Compound; Case; Theory; Remark; Result
amorphous HfO2 film surface with an areal OH density of 6.7/nm²; "reaction O-H* + Hf(NMe2)4 → O-Hf(NMe2)3* + HNMe2 (Hf(NMe2)4 = tetrakis(dimethylamido)hafnium) at a full inhibitor layer of p-toluidine (bound by toluidine + OH* → C7H8N* + H2O; 4.2 per nm²), less one molecule per cell,, lateral cell area 1.19 nm², under 10 Pa of gas"; transition-state theory on r2SCAN+rVV10; "not checked against measurements; from a constrained structure, not a true saddle; one patch of a glass that a learned potential made; with estimated vibrations"; "log10 of the net turnover frequency in s⁻¹ at 150 °C, neglecting competing reactions -29.0; log10 of the net turnover frequency in s⁻¹ at 250 °C, neglecting competing reactions -24.5; log10 of the net turnover frequency in s⁻¹ at 350 °C, neglecting competing reactions -21.4"
bare tungsten(110); "dicarbonyl(methylcyclopentadienyl)(nitrosyl)molybdenum adsorbed on a full inhibitor layer of butanethiol (bound by BuSH → C4H9S* + ½ H2; 6.1 per nm²), lateral cell area 1.48 nm², under 10 Pa of gas"; transition-state theory on rev-vdW-DF2//r2SCAN+rVV10; "not checked against measurements; with estimated vibrations"; log10 of the equilibrium fractional coverage of the molecular (non-dissociated) precursor state at 250 °C, ignoring its reactions -11.2
bare copper(111); "reaction [C8H20NSi]* + HfCl4 → Cl* + [C8H20NSi]HfCl3* at a full inhibitor layer of butyl(dimethylamino)dimethylsilane (bound by SiMe2(nBu)(NMe2) → SiC8H20N* + ½ H2; 1.3 per nm²), lateral cell area 1.48 nm², under 10 Pa of gas"; transition-state theory on r2SCAN+rVV10; "not checked against measurements; with estimated vibrations"; "log10(ν / s⁻¹) of the reaction out of the adsorbed state at 250 °C 12.7; lg(k/s⁻¹) for the reaction starting from the adsorbed state, 250 °C 2.1"
Si(100)-2×1:H, with a single H on every dimer atom; reaction Si-H* + MoO2(acac)2 → Si-MoO2(acac)* + Hacac (MoO2(acac)2 = bis(acetylacetonato)dioxomolybdenum), surface cell area 2.36 nm²; r2SCAN+rVV10; -; r(Mo–Si) for the bond formed, product structure 2.61 Å
pristine (100) surface of TiN; "Si2Cl6 adsorbed on a full inhibitor layer of aniline (bound by aniline → C6H6N* + ½ H2; 4.5 per nm²), less one molecule per cell,, lateral cell area 1.78 nm², under 10 Pa of gas"; transition-state theory on rev-vdW-DF2//r2SCAN+rVV10; "not checked against measurements; it binds more strongly between the inhibitors; rates may be too high at low temperature; with estimated vibrations"; log10 of the equilibrium fractional coverage of the molecular (non-dissociated) precursor state at 400 °C, ignoring its reactions -10.2
bare Mo(110); "reaction [C8H18O3P]* + Mo(CO)6 → [C8H18O3P]Mo(CO)5* + CO at a full inhibitor layer of octylphosphonic acid (bound by OctPO3H2 → PC8H18O3* + ½ H2; 5.9 per nm²), less one molecule per cell,, 1.54 nm² cell, gas at 10 Pa"; transition-state theory on optB88-vdW//r2SCAN+rVV10; "not checked against measurements; from a constrained structure, not a true saddle; the reference layer relaxed to a lower form; with estimated vibrations"; lg(k/s⁻¹) for the reaction starting from the adsorbed state, 250 °C -48.7
amorphous SiO2 film surface with an areal OH density of 4.1/nm²; "reaction O-H* + Ru(EtCp)2 → O-Ru(EtCp)* + EtCpH (Ru(EtCp)2 = bis(ethylcyclopentadienyl)ruthenium) at a full inhibitor layer of acetic acid (bound by AcOH + OH* → C2H3O2* + H2O; 3.4 per nm²), less one molecule per cell,, lateral cell area 1.45 nm², under 10 Pa of gas"; transition-state theory on r2SCAN+rVV10; "not checked against measurements; one patch of a glass that a learned potential made; the slab has a lower form; with estimated vibrations"; log10 of the net turnover frequency in s⁻¹ at 150 °C, neglecting competing reactions -19.3
bare ruthenium(0001); full inhibitor layer of octylphosphonic acid (bound by OctPO3H2 → PC8H18O3* + ½ H2), 1.57 nm² periodic slab, molecular surface concentration 5.7 nm⁻²; r2SCAN+rVV10; some protons have moved; "fractional surface coverage by the molecules' van der Waals spheres 1; widest opening diameter 0.0 Å; ⟨z_top⟩ of the adsorbed molecules relative to the surface 14.0 Å"